trigonal SrRhTeO6(0001) surface (No. 149), outermost layer a half layer of Sr, subsurface 3 O
functional: r²SCAN
surface energy: 0.89 J/m2